{"compound": "(101) face of α-cristobalite (SiO2) bearing 4.9 single silanols (≡Si–OH) per square nanometre", "system": "reaction O-H* + AsCl3 → O-AsCl2* + HCl (first ligand exchange), 1.63 nm² cell", "method": "r²SCAN+rVV10", "energy of the slab's highest occupied state with respect to vacuum prior to reaction [eV]": -8.31, "position of the initial slab's lowest empty electronic state relative to E_vac [eV]": -1.59, "change in the slab's outward dipole per supercell on going from the initial surface to the saddle point [e Å]": 0.05}